First-principles data

r2SCANh run on BaIr2O5 (space group P-1) finished: V/N = 14.0 A^3/atom
r2SCAN+rVV10 run on MnCoAsF (space group P2_1/c) finished: mass per unit volume = 6.10 g/cc, energy relative to the most stable decomposition products = 95 meV per atom, E_coh per atom = 4.28 eV atom⁻¹, DOS at the Fermi level = 0.19 per eV per atom
r²SCAN run on W6B (space group Cmcm) finished: formation energy from the elements = -0.10 eV atom⁻¹
r²SCAN run on LuAl3O6 (space group Pbca) finished: V/N = 10.8 A^3/atom